Computed values

compound; symmetry; system; method; remark; result
the gas-phase reaction Ta(OH)2 → Ta(OH) + OH; -; -; CCSD(T)//PBE0-D3(BJ); "not checked against measurements; a ground state's spin is unsure; spin-orbit coupling is treated only roughly; a large T1 diagnostic; the program warned about an electronic state"; bond dissociation enthalpy, ΔH_298 566.7 kJ mol⁻¹
amorphous InGaZnO4; -; "In atom (bonded to 5 O; to 6 O without the defect; 2.65 Å from the defect) at an O vacancy holding one H (charge +1; as H on metal; the missing O was bonded to 2 In and 2 Zn; nearest metals In at 2.0 Å, Zn at 2.2 Å, Zn at 2.2 Å, In at 2.6 Å and Zn at 3.2 Å)"; LAK on r2SCAN geometries; "such values missed their lab check, which had only other elements; a learned potential made the glass"; ¹¹⁵In nuclear quadrupole coupling constant (C_Q) 174 MHz
Ru(0001) with 1.0 Cl per nm² on its terrace; -; etch step *RuO2Cl + *Cl → RuO2Cl2(g) (the Ru is an adatom, and takes Cl from the terrace), 1.01 nm² cell; rev-vdW-DF2//r2SCAN+rVV10; "not checked against measurements; no saddle was found; the initial surface has a lower form"; ΔE‡ 5.81 eV
bare TiN(100) surface; -; "F atom (bonded to Ti of the surface; one of 2 alike) of reacted F2 (split into 2 × F (on Ti)), coverage 0.86 per nm²"; RPBE ΔSCF on r2SCAN+rVV10 geometries; "its lab check passed, but had no case like this; other products may be lower"; F 1s binding energy (referenced to the Fermi level, calibrated to one measured line) 683.82 eV
the reaction Al(N(CH3)2)3* + CuI* → Al(N(CH3)2)3I* + Cu* on Al-terminated θ-CuAl2(001); -; -; rev-vdW-DF2; "the saddle is only one stage's, and another may be higher; DFT didn't follow the whole path"; "breaking Cu-I bond distance at the TS 2.52 Å; transition-state Al–I distance for the bond being formed 3.38 Å; abs(ν_imag) at the TS, rigid slab 81 cm⁻¹; transition-state net Bader charge of the adsorbate -1.91 e; ZPE(TS) − ZPE(reactant state) 0.00 eV"
H adatom overlayer on Ni/Si-terminated NiSi(111); -; 1.16 nm² cell; rev-vdW-DF2; not checked against measurements; "adlayer formation energy per adsorbate at 0.9/nm², with gas-phase H2 as the reference state -0.61 eV; adlayer formation energy per adsorbate at 2.6/nm², with gas-phase H2 as the reference state -0.61 eV; adlayer formation energy per adsorbate at 5.2/nm², with gas-phase H2 as the reference state -0.42 eV; adlayer formation energy per adsorbate at 7.8/nm², with gas-phase H2 as the reference state -0.27 eV; adlayer formation energy per adsorbate at 13.0/nm², with gas-phase H2 as the reference state -0.19 eV; adlayer formation energy per adsorbate at 15.5/nm², with gas-phase H2 as the reference state -0.12 eV"
amorphous phase of In-Ga-Zn-O with 1:3:2 cation stoichiometry; -; Zn atom (bonded to 4 O at 1.92 to 2.06 Å) (the lower in coupling of 2 such), defect-free, quenched sample 3; HSE06 on r2SCAN geometries; "such values missed their lab check; a learned potential made the glass"; QCC C_Q for Zn-67 11.9 MHz
W (110), bare; -; "tetraisopropoxohafnium adsorbed on a full inhibitor layer of bis(dimethylamino)dimethylsilane (bound by SiMe2(NMe2)2 → SiC4H12N* + C2H6N*; 1.3 per nm²), less one molecule per cell,, 1.48 nm² cell"; transition-state theory on optB88-vdW//r2SCAN+rVV10; "not checked against measurements; with estimated vibrations"; "molecular desorption activation energy from the local Arrhenius slope at 250 °C 2.82 eV; log10(k_des/s⁻¹) for molecular desorption at 150 °C -10.9; log10(k_des/s⁻¹) for molecular desorption at 250 °C -4.5; log10(k_des/s⁻¹) for molecular desorption at 350 °C -0.2"
HfO2 (polar orthorhombic Pca2₁) doped with Mg on 3.12% of the cation sublattice and charge-balanced by vacancies on 1.56% of O sites; -; clamped to the polar phase's (111) plane at +3% biaxial strain, in its own lowest orientation, one quasi-random Hf31MgO63 cell; r2SCAN+rVV10; not checked against measurements; "min(apc, bpc, cpc) 5.082 Å; middle pseudocubic lattice parameter 5.097 Å; max(apc, bpc, cpc) 5.298 Å"
beta-Si3N4; No. 176; point defect O(N), charge -2, spin 1/2, on the N site with 3 Si at a mean 1.74 Å, about C1 symmetry, nucleus: Si with 3 N at 1.80 to 1.84 Å, 2.72 Å from the atom with the most spin; HSE06; "this charge is never the stable one; the isotropic part lacks core polarization"; "isotropic ²⁹Si hyperfine parameter A_iso 135 MHz; anisotropic ²⁹Si hyperfine constant b (A∥ = a + 2b) -16.7 MHz"
an O vacancy with added H near the interface of amorphous HfO2 on amorphous In3GaZn2O8; -; 2.0 Å into the amorphous HfO2 from interface 1; HSE06; "one site in one model; a lower structure may be missing; the passivant doesn't stay bonded at the defect; its depth differs with its charge; not checked against measurements"; "binding energy with respect to atomic H (positive = exothermic binding) at EF = EV of amorphous In3GaZn2O8 4.85 eV; energy released on binding a free H atom, with the Fermi level at mid-gap of amorphous In3GaZn2O8 3.71 eV; binding energy Eb referenced to an isolated H atom, positive for a bound state, for the Fermi level at the conduction band minimum of amorphous In3GaZn2O8 2.58 eV"
cyclo[C(CH3)CH2CH2CH2CH] adsorbed on Sc/Si-terminated ScSi(010) (axes c < a < b); -; -; detailed balance with unit sticking on r2SCAN+rVV10//rev-vdW-DF2; "the same calculation in rev-vdW-DF2 missed its lab check on binding energies; the program warned about an electronic state"; "log10 k_des(200 °C) in s⁻¹ 7.6; log10 k_des(300 °C) in s⁻¹ 9.2; log10 k_des(400 °C) in s⁻¹ 10.2"